amorphous multicomponent oxide with In, Ga and Zn cations in a mole ratio of 4:2:3, In atom (bonded to 5 O; 2.46 Å from the defect) at interstitial H (charge -1; as H on metal; nearest metals In at 1.8 Å, In at 2.2 Å, Zn at 2.4 Å, In at 2.5 Å and In at 3.1 Å) | LAK on r²SCAN geometries (remark: such values missed their lab check, which had only other elements; a learned potential made the glass; usually not the lowest form at this charge) | QCC C_Q for In-115 251 MHz
amorphous In2O3, In atom (bonded to 6 O; 2.84 Å from the defect) at interstitial H (charge -1; as H on metal; nearest metals In at 1.9 Å, In at 2.0 Å, In at 2.8 Å, In at 2.8 Å and In at 3.1 Å) | LAK on r²SCAN geometries (remark: such values missed their lab check, which had only other elements; a learned potential made the glass; usually not the lowest form at this charge; includes a lasting rearrangement of the glass) | QCC C_Q for In-115 307 MHz
amorphous multicomponent oxide with In, Ga and Zn cations in a mole ratio of 3:1:2, In atom (bonded to 6 O; 3.55 Å from the defect) at an O vacancy holding one H (charge +1; as H on metal; the missing O was bonded to 3 In and 1 Zn; nearest metals Zn at 1.7 Å, In at 2.2 Å, In at 2.5 Å, In at 2.6 Å and In at 3.4 Å) | HSE06 on r²SCAN geometries (remark: such values missed their lab check, which had only other elements; a learned potential made the glass; includes a lasting rearrangement of the glass) | QCC C_Q for In-115 -89 MHz
amorphous multicomponent oxide with In, Ga and Zn cations in a mole ratio of 10:1:1, In atom (bonded to 5 O; 3.38 Å from the defect) at interstitial H (charge -1; as H on metal; nearest metals In at 1.8 Å, In at 2.7 Å, In at 2.7 Å, In at 3.1 Å and In at 3.1 Å) | HSE06 on r²SCAN geometries (remark: such values missed their lab check, which had only other elements; a learned potential made the glass; usually not the lowest form at this charge) | QCC C_Q for In-115 124 MHz